DFT results

ωB97M-V//ωB97X-D3(BJ) run on gaseous V(O)H3, name: trihydridooxovanadium (remark: not checked against measurements; unsure, as CCSD(T) disagrees; spin-contaminated; lacks the spin-orbit correction) finished: adiabatic ionisation energy to the rearranged cation = 7.06 eV
r2SCAN run on N on O's site in amorphous InGaZnO4, at an O site originally bonded to Zn at 1.92 Å, Zn at 1.95 Å, In at 2.09 Å, Zn at 2.22 Å (remark: a learned potential made the glass; not checked against measurements, and a related check on crystals missed; one site in one model) finished: incorporation energy of ½N₂ into the O vacancy (initial charge 0, final charge -1, Fermi energy at the CBM, negative if exothermic) = 0.88 eV, incorporation energy of ½N₂ into the O vacancy (initial charge +2, final charge -1, Fermi energy at the CBM, negative if exothermic) = 0.99 eV
PBEsol run on clean Si0.5Ge0.5(001)-2×1, band of the Si-H stretch of SiH bonded to two Ge and Si (one mode per cell) at the reacting site after the step GeH4(g) → GeH3* + H* (at the two atoms of one dimer (bare Si and bare Si)), 2.5 nm² cell (remark: not checked against measurements; the product may have lower forms) finished: IR intensity per cell with the field normal to the surface = 15 km/mol
rev-vdW-DF2 run on Ru(0001) slab with a CH₃O adsorbate layer, 1.02 nm² surface supercell finished: WF at 1.0 per nm² = 4.70 eV, average Bader charge per adsorbate at a coverage of 1.0 nm⁻² = -0.46 e, WF at 2.0 per nm² = 4.25 eV, average Bader charge per adsorbate at a coverage of 2.0 nm⁻² = -0.49 e, WF at 3.9 per nm² = 3.54 eV, average Bader charge per adsorbate at a coverage of 3.9 nm⁻² = -0.51 e
RPBE on r²SCAN+rVV10 geometries run on one W atom on free-standing pristine monolayer 1H-MoS2, at 6% biaxial tension (remark: not checked against measurements; assumes that the spin changes freely) finished: activation energy for penetration of the sheet from the site where it lands = 2.41 eV
PBEsol run on polar orthorhombic Hf₀.₅Zr₀.₅O₂ whose cation sites are 6.25% Al and 3.12% Ce, with 1.56% of the O sites vacant to compensate, σ = 0, Zr₁₅Hf₁₄Al₂CeO₆₃ SQS (one configuration), monodomain, direction 1 = longest axis, direction 3 = +P defined from the fluorite structure (remark: not checked against measurements) finished: piezoelectric tensor element e33 = -1.73 C/m2, piezoelectric tensor element e31 = -1.34 C/m2, piezoelectric tensor element e32 = -1.61 C/m2, piezoelectric tensor element e15 = -0.16 C/m2, piezoelectric tensor element e24 = 0.82 C/m2
rev-vdW-DF2 run on loss of one F atom from adsorbed PF₂ to the surface, forming PF* and F*, on Si-terminated NiSi₂(111) finished: length of the breaking F-P bond in the transition state = 1.89 Å, imaginary frequency of the transition state (magnitude, rigid slab) = 225 cm^-1, net Bader charge of the adsorbate at the transition state = -0.69 e, ZPE difference between transition state and initial state = -0.03 eV
transition-state theory on PBEsol with r²SCAN+rVV10's prefactor run on Pt adatom on Pt(100) (remark: the same calculation in r2SCAN+rVV10 missed its lab check on barriers) finished: single-path hopping rate in the most favorable direction at 25 °C = 3.7e-08 s⁻¹, single-path hopping rate in the most favorable direction at 100 °C = 0.00035 s⁻¹, single-path hopping rate in the most favorable direction at 250 °C = 12 s⁻¹, single-path hopping rate in the most favorable direction at 400 °C = 3800 s⁻¹
HSE06 run on alpha-Al2O3 in R-3c, interstitial H next to interstitial H, charge +1, spin 1/2, about C1 symmetry, nucleus: O with 1 H at 1.76 Å and 4 Al at 1.87 to 2.01 Å, 1.76 Å from the atom with the most spin (remark: this charge is never the stable one) finished: ¹⁷O Fermi contact term = -56.6 MHz, anisotropic ¹⁷O hyperfine coupling constant b (A∥ = a + 2b) = -16.0 MHz, C_Q(¹⁷O) = 1.74 MHz, electric field gradient asymmetry parameter = 0.53, spin density integrated over the atom's Voronoi cell = 0.091 electrons, net s-electron spin within the atom's projector augmented-wave sphere = 0.007 electrons
PBE0-D3(BJ)//ωB97X-D3(BJ) run on gas-phase reaction e + Ru(NH₃) → NH₃⁺ + Ru + 2e (remark: not checked against measurements; a ground state's spin is unsure; an atom's spin-orbit lowering may be too small) finished: E_th (thermochemical, 0 K) = 10.42 eV
LDA run on In-doped wurtzite AlN with In on 16.7% of cation sites, zero pressure, one Al₄₀In₈N₄₈ SQS (remark: not checked against measurements) finished: lattice parameter a = 3.153 Å, lattice constant c = 5.073 Å
vdW-DF2 run on adsorbed H₂Se on bare W(110), 0.88 intact molecules per nm² (remark: at best metastable, as a reacted form is lower in r2SCAN+rVV10) finished: d_min(Se_ads-W_surf) = 2.81 Å
PBEsol on HSE06 geometries run on diamond cubic Si in Fd-3m, interstitial Ta, charge +2, spin 3/2, about Td symmetry, nucleus: Si with 4 Si at 2.34 to 2.36 Å, 4.83 Å from the atom with the most spin, mean of 4 alike (remark: sensitive to the k-mesh) finished: spin density integrated over the atom's Voronoi cell = 0.026 electrons
HSE06 ΔSCF on r²SCAN+rVV10 geometries run on silanol-terminated SiO₂ (α-cristobalite, (101) face) with 4.9 single ≡Si–OH sites per nm², O atom (in Cl2HHfO2; bonded to O and Hf; accepting an H bond from O) of the adsorbed product of the step O-HfCl3* + H2O2 → O-HfCl2(OOH)* + HCl (earlier: HfCl4 binds at O-H and loses Cl as HCl), 0.61 nm⁻² coverage (remark: its lab check passed, but had no case like this; the product may have lower forms; less sure, as electrons probably drifted into a level that the hole pulls down) finished: oxygen 1s ionisation energy referred to the adsorbate-free surface's vacuum level after calibration against a single measured line = 539.27 eV, ΔBE(O 1s) vs. the substrate peak = 1.32 eV
HISS run on an interstitial O2 molecule in amorphous In-Ga-Zn oxide (In:Ga:Zn = 1:3:6), at a site beside a void where it rests at charge 0 as a triplet O2 molecule, with O bonded to Zn at 2.32 Å, and O bonded to no metal, Fermi level at the conduction band minimum, against O2 gas (remark: a learned potential made the glass; not checked against measurements, and a related check on crystals missed; without dispersion; one site in one model) finished: formation energy at charge 0 = 1.00 eV, formation energy at charge -1 = -0.71 eV
r2SCAN run on Zn at a Σ3(110) twist GB in bcc Mo, replacing the least crowded molybdenum atom, one solute atom for every 0.84 nm² (remark: this method missed its lab check) finished: energy of the segregated solute minus that of the solute on a substitutional site in bulk Mo = 0.08 eV
HSE06 run on missing O atom with S added, near the boundary of amorphous HfO₂ on amorphous In₃GaZn₂O₈, 0.1 angstroms inside the HfO₂ (amorphous) from interface 1 (remark: one site in one model; one charge is only metastable; the glass itself may hold the carrier; includes a wider rearrangement of the stack; this method missed its lab check) finished: (+2/+1) charge transition level above the VBM of amorphous In₃GaZn₂O₈ = 2.27 eV
r²SCAN+rVV10 run on polar orthorhombic (Pca21) HfO2 with Ba on 6.25% of the cation sites and compensating vacancies on 3.12% of the O sites, stress-free, one quasi-random Hf30Ba2O62 cell (remark: not checked against measurements) finished: lattice parameter a = 5.278 Å, lattice constant b = 5.013 Å, lattice constant c = 5.103 Å
r²SCAN+rVV10 run on hydroxylated monoclinic HfO2(-111), with 2.3 terminal OH and 2.3 bridging OH per nm², band of the O-C stretch of CH3 bonded to O (mixed with the rock of CH3 bonded to O; the higher in wavenumber of 2 such; one mode per cell) at the reacting site after the step O-H* + Hf(OMe)4 → O-Hf(OMe)3* + MeOH, 1.3 nm² cell (remark: not checked against measurements; the product may have lower forms) finished: IR intensity per cell with the field normal to the surface = 250 km/mol
rev-vdW-DF2 run on reaction Co(tmeda)Cl2* + H* → Co(tmeda)Cl* + HCl* on Co/Si-terminated CoSi(100), tmeda: tetramethylethylenediamine (remark: this method missed its lab check; the barrier may be far too high, as the path may not begin at the reactant's lowest pose; probably too high; only an estimate, as no saddle converged) finished: ΔE‡ from the separately adsorbed reactants = 1.52 eV
optB88-vdW//rev-vdW-DF2 run on reaction Mo(N(CH3)2)2N* → Mo(N(CH3)2)N* + N(CH3)2* on Mo/N-terminated β-Mo2N(001) (remark: this method puts whole depositions too far uphill) finished: reaction energy at infinite separation of the adsorbed species = 0.71 eV
RPBE run on interstitial F at the (101) twin boundary in C54 TiSi₂, one solute atom per 0.80 nm², Miller indices for the setting with short a, intermediate b and long c (remark: not checked against measurements) finished: Rice-Wang strengthening energy per solute atom (positive = strengthening, negative = embrittling), solute in its most stable site on either fracture surface = -4.26 eV
rev-vdW-DF2//r²SCAN+rVV10 run on H:GaP(001)-2×2, reaction AsH3(g) + H* → AsH2* + H2(g) (exchange with a surface group; the molecule's H atom bonds to the surface group's H atom, and the rest of the molecule stays on the surface) at a surface P atom, one hydrogen bonded to each dimer, in-plane cell area 1.18 nm² (remark: not checked against measurements) finished: E_ads before reaction (negative = bound) = -0.25 eV, energy of the separated products relative to the separated reactants = 0.30 eV, reaction energy excluding product desorption (separated reactants to adsorbed products) = 0.25 eV, desorption energy of the gas-phase product = 0.05 eV
r2SCAN run on amorphous In-Zn oxide (In:Zn = 1:1), O atom (bonded to 4 In; 2.52 Å from the defect) at an O vacancy (charge +2; the missing O was bonded to 4 In; nearest metals In at 2.3 Å, In at 2.3 Å, In at 2.3 Å, In at 2.5 Å and In at 3.3 Å) (remark: not checked against measurements; a learned potential made the glass; the structure isn't a minimum in HSE06; includes a lasting rearrangement of the glass; without the cell's charged background, about 0.2 eV higher per unit of positive charge; with the core hole its sign may differ) finished: initial-state contribution to the O 1s binding energy shift from the average over O atoms in the defect-free film = -0.29 eV, initial-state oxygen 1s core-electron binding energy minus that of the same atom without the defect = 0.35 eV